First-principles data

crystal  space group  system  functional  remark  result
TaW2Mo4  I4mm  neutral W vacancy (8-fold site), relative to the pure elements, supercell of 35 atoms  HSE  doubtful: it includes the strain energy of another functional's geometry  defect formation energy 4.84 eV
BaNbRhO6  P312  -  SevenNet-0 (machine-learned potential)  -  volume per atom 15.9 Å^3/atom
K6Fe2O5  Cm  -  r2SCAN+rVV10  -  calculated largest gap near EF 1.861 eV; calculated E_gap (HOMO-LUMO) 1.861 eV
NiCu3(11-20) surface  P-6m2  d_slab = 3.7 Å  PBEsol+SOC  -  electronic density of states near the Fermi level (within about 0.2 eV) 0.668 states/eV per atom; highest spin magnetic moment among all atomic sites 0.604 μ_B; largest single-atom μ_orb (magnitude) 0.083 μ_B
NbW2(100) surface  Cmmm  d_slab = 8.0 Å  r²SCAN  -  electronic density of states near the Fermi level (within about 0.2 eV) 0.846 states/eV per atom
MoNiCu  P-6m2  neutral Mo-on-Cu antisite, 36-atom cell  r2SCAN-L  -  electronic density of states near the Fermi level (within about 0.4 eV) 0.593 states/eV per atom
stannite Cu2HgSnS4  -  substitutional Co impurity at the Hg site, 1/4 substitution  r²SCAN  -  total spin moment per cell 3 μ_B; highest spin magnetic moment among all atomic sites 2.340 μ_B
triclinic CuWO4  -  substitutional Sc impurity at the W site, 1/4 substitution  GGA-PBEsol  not the ground state; doubtful: the moment doesn't fit the electron count, so bands are partly filled on this k-mesh  electronic density of states near the Fermi level (within about 0.4 eV) 0.319 states/eV per atom; spin polarization ratio near the Fermi energy -13.29 %; total spin moment per cell 2.24 μ_B; highest spin magnetic moment among all atomic sites 0.765 μ_B
GdTlSe2(11-20) surface  R-3m  d_slab = 4.1 Å  LDA+U+SOC  -  E_vac − E_CBM 3.52 eV
Nb2S  P4/nmm  (100) surface, 8.3 Å film  GGA-PBEsol  -  surface energy σ 2.11 J/m^2
PbHg4Se5  Imm2  (100) surface, 6.6 Å film  HSE  -  average nearest-neighbour interatomic distance 2.652 Å; slab thickness d between the centres of the outermost atoms 5.012 Å; shortest interatomic distance 2.600 Å
Ba2Ag4Ga3Al  C222  In substituting for Ag (site 1 of 3), 1 in 12  PET-OMat-S (machine-learned potential)  -  substitutional energy -0.39 eV
TaNbSi2P2  P4mm  -  PBEsol+DMFT  -  calculated energy band gap 0.00 eV
ScInS3  Cmc2_1  ultrathin sheet, 2-layer-thick film  DFT-LDA  -  electron effective mass m* 0.48 mₑ
AsSeCl  P2_1/m  -  MACE-MPA-0+D3(BJ) (machine-learned potential)  -  wavenumber of the lowest-lying optical phonon at the Brillouin zone centre (negative if imaginary) 52.82 cm-1
In3Se2  Fdd2  -  HSE  -  electronic density of states near the Fermi level (within about 0.2 eV) 0.148 states/eV per atom
MgZnSiO4  Cm  -  rigid-ion Morse (force field)  -  VRH shear modulus G 30.32 GPa; modulus of elasticity (Hill average) 83.82 GPa; Poisson's ratio (Hill) 0.382; longitudinal wave speed cL in a polycrystal 6.440 km s⁻¹; polycrystalline shear wave velocity 2.812 km s⁻¹; Debye temperature from elastic wave velocities 422.0 K
SrCaMg4Ag2  Pmm2  -  PET-OMat-S (machine-learned potential)  doubtful: the cell and its end members may not have kept one structure  mixing energy relative to SrCaAg6 and SrCaMg6 in the Pmm2 structure -89.13 meV atom⁻¹
Nb2WS4Se2  Cm  -  r²SCAN  -  electronic density of states near the Fermi level (within about 0.2 eV) 0.617 states/eV per atom
RuRh3  P63/mmc  (0001) surface, 6.5 Å film  r²SCAN  -  work function Φ 5.24 eV
La2Rh4NiAs3  C222  Ge substituting for As (4-fold site), 1 in 9  PBEsol+DMFT  -  long-time d-shell moment in the paramagnet (maximum over sites) 0.328 μ_B; highest instantaneous on-site magnetic moment of the d electrons 1.220 μ_B
LaGa6  P4/nbm  (101) surface, 7.1 Å film  HSE  doubtful: it includes the strain energy of another functional's geometry  surface energy σ 0.99 J/m^2
CuGe3As4(010) surface  Pmn2_1  d_slab = 13.3 Å  r²SCAN  -  work function Φ 4.98 eV
SrCa6Mg2  P4/mmm  neutral Sr vacancy, 36-atom supercell  BEEF-vdW  -  electronic density of states near the Fermi level (within about 0.4 eV) 1.150 states/eV per atom
NiAl  P-3m1  neutral O at an interstitial site, 54-atom supercell  GGA-PBEsol  -  electronic density of states near the Fermi level (within about 0.4 eV) 1.030 states/eV per atom; spin polarization ratio near the Fermi energy -22.56 %; total spin moment per cell 5.898 μ_B; highest spin magnetic moment among all atomic sites 0.450 μ_B
In2GaAlTe4(100) surface  I-42m  d_slab = 8.3 Å  GGA-PBEsol  -  surface energy σ 0.20 J/m^2
YIrGe(010) surface  Pnma  d_slab = 8.5 Å  HSE  -  electronic density of states near the Fermi level (within about 0.2 eV) 0.386 states/eV per atom
HfTiSnS6  R3  ultrathin sheet, 2-layer-thick film  N12-SX  -  electron effective mass m* 0.52 mₑ
MgY8S4(101) surface  I4/m  d_slab = 11.0 Å  HSE  -  electronic density of states near the Fermi level (within about 0.2 eV) 0.590 states/eV per atom
TiWN2  P3m1  substitutional O impurity at the N site (next to 1 Ti and 3 W), x_O = 25%  GGA-PBEsol  -  electronic density of states near the Fermi level (within about 0.4 eV) 0.510 states/eV per atom
K3VO4(100) surface  I-42m  d_slab = 11.1 Å  HISS  -  calculated smallest valence-to-conduction band gap at the same k-point 5.023 eV
Y2ScN3  Cmc2_1  neutral Y vacancy, 36-atom supercell  AM05  -  calculated largest gap near EF 1.225 eV; calculated E_gap (HOMO-LUMO) 0.000 eV